1. TiO2(B) (space group C2/m), Er substituting for Ti (6-fold site), 1 in 12: PBEsol substitution energy 1.94 eV
2. trigonal BaMgAu2Al2 (space group P-3m1), potassium at the barium position, sublattice concentration 1/9: PET-OMat-S (machine-learned potential) substitution energy 1.08 eV
3. tetragonal RbGdTe4 (space group P4/nbm), strontium at the gadolinium position, sublattice concentration 1/4: r²SCAN substitution energy 0.47 eV
4. monoclinic Sn2Ge7Si7 (space group Pm), lead at the tin position (next to 3 Ge and 1 Si), sublattice concentration 1/4: PBEsol+SOC (remark: doubtful: it includes the strain energy of another functional's geometry) substitution energy 0.78 eV
5. orthorhombic YCu4Ga (space group Cmmm), indium at the gallium position, sublattice concentration 1/6: PET-OMat-S (machine-learned potential) substitution energy 0.65 eV
6. trigonal Ti3TaIn2C2 (space group P3m1), tungsten at the tantalum position, sublattice concentration 1/4: PET-MAD-S 1.6 (machine-learned potential) substitution energy 1.06 eV
7. NbNi2Al5 (space group C2/m), Fe substituting for Ni, 1 in 8: BEEF-vdW (remark: doubtful) substitution energy 0.47 eV
8. cubic ScTaCr4 (space group F-43m), zirconium at the scandium position, sublattice concentration 1/4: r2SCAN+SOC substitution energy -0.40 eV
9. cubic Ba2CdPoO6 (space group Fm-3m), fluorine at the oxygen position, sublattice concentration 1/24: r2SCAN+rVV10 (remark: doubtful) substitution energy -1.88 eV
10. trigonal VB2 (space group P-3m1), fluorine at the boron position, sublattice concentration 1/36: PET-MAD-S 1.6 (machine-learned potential) substitution energy 2.28 eV
11. orthorhombic Ga2Se3, aluminum at the gallium position, sublattice concentration 1/18: MACE-MPA-0+D3(BJ) (machine-learned potential) substitution energy -0.58 eV
12. triclinic Zr4Ti3N7 (space group P-1), iron at the titanium position (site 2 of 2), sublattice concentration 1/6: BEEF-vdW (remark: doubtful: it includes the strain energy of another functional's geometry) substitution energy 4.35 eV
13. monoclinic Cd5ZnS3Te3 (space group Cm), mercury at the cadmium position (site 2 of 5), sublattice concentration 1/15: r²SCAN substitution energy 1.08 eV
14. cubic NpCo2 (space group Fd-3m), nickel at the cobalt position, sublattice concentration 1/16: MACE-MPA-0 (machine-learned potential) substitution energy -0.13 eV
15. Cu3Au-type VIr3, hafnium at the vanadium position, sublattice concentration 1/8: optB88-vdW (remark: doubtful: it includes the strain energy of another functional's geometry) substitution energy -1.45 eV
16. chalcopyrite CuGaTe2, germanium at the copper position, sublattice concentration 1/16: PBEsol (remark: doubtful) substitution energy 1.81 eV
17. tetragonal Ca2RuIr3Si4 (space group P-4m2), iron at the ruthenium position, sublattice concentration 1/4: PET-OMat-S (machine-learned potential) substitution energy 0.79 eV
18. cubic VMnRuZn (space group F-43m), palladium at the ruthenium position, sublattice concentration 1/8: GAM (remark: doubtful: it includes the strain energy of another functional's geometry) substitution energy 0.18 eV
19. monoclinic In4Ga2P3As3 (space group Pm), magnesium at the gallium position (next to 1 As and 3 P), sublattice concentration 1/4: PET-OMat-S (machine-learned potential) substitution energy -0.16 eV
20. cubic TiMnPtAl (space group F-43m), vanadium at the titanium position, sublattice concentration 1/8: AM05 (remark: doubtful: it includes the strain energy of another functional's geometry) substitution energy 1.04 eV
21. monoclinic HfZr3S6Se2 (space group P2/m), tantalum at the zirconium position (site 3 of 3), sublattice concentration 1/6: PBEsol (remark: doubtful: it includes the strain energy of another functional's geometry) substitution energy 1.71 eV
22. L10 AuCu (space group P4/mmm), lead at the gold position, sublattice concentration 1/16: PBEsol (remark: doubtful: two programs disagree under PBEsol) substitution energy 0.99 eV
23. orthorhombic TiRhPdCu (space group Pmmm), zirconium at the titanium position, sublattice concentration 1/8: optPBE-vdW (remark: doubtful: it includes the strain energy of another functional's geometry) substitution energy -0.29 eV
24. monoclinic MgPbBr4 (space group P2/m), antimony at the lead position, sublattice concentration 1/4: LDA (remark: doubtful: it includes the strain energy of another functional's geometry) substitution energy 2.17 eV